First-principles data

## Na4Al3Si3O12I (space group P-43n), at 600 K
r²SCAN results
median mean free path (MFP) of heat-conducting phonons: 4.4 nm
median group velocity of heat-carrying phonons: 2.4 km s⁻¹
median τ of heat-carrying phonons: 1.9 ps

## In(NO3)3 (indium nitrate) (space group #9), p-type transport
r2SCAN + spin-orbit coupling results
remark: The holes are so heavy that they may hop rather than move in bands, which the calculation assumes
Seebeck coefficient at 600 K and a carrier concentration of 1e+18 cm⁻³: 757 μV/K
Seebeck coefficient at 600 K and a carrier concentration of 1e+19 cm⁻³: 558 μV/K
Seebeck coefficient at 600 K and a carrier concentration of 1e+20 cm⁻³: 359 μV/K
Seebeck coefficient at 600 K and a carrier concentration of 1e+21 cm⁻³: 150 μV/K